Calculated properties

[SevenNet-0 (machine-learned potential)] Al2TaTi [#38], neutral Al vacancy defect (next to 4 Al, 6 Ta and 2 Ti), 24-atom cell, from the pure elements: formation enthalpy = 2.8 eV